Within DFT-HSE06, an Al dopant on an In site (Al_In) in bixbyite In2O3 (In(S6) site, q = +2) is found to have a nearest-neighbor Al–O distance of 1.83 Å, a distance between Al and its 2nd closest neighboring O atom of 1.85 Å, a d(Al–O) for the 3rd nearest O atom of 1.86 Å, a 4th shortest Al–O interatomic distance of 2.00 Å, a 5th shortest Al–O interatomic distance of 2.04 Å and a 6th shortest Al–O interatomic distance of 2.11 Å.